When one additional C atom incorporated in an amorphous WSi2 matrix (mean over cells, at the highest saddle of the easiest endless path) is calculated with r2SCAN meta-GGA (remark: a learned potential made the glass), the distance from C to the nearest host atom is 1.88 Å and the coordination number of C is 4.3.
We ran r2SCAN meta-GGA on one additional C atom incorporated in an amorphous Ti42Si8N50 matrix (mean over cells, at the highest saddle of the easiest endless path) (remark: a learned potential made the glass) and found that its distance from C to the nearest host atom is 1.73 Å and its coordination number of C is 4.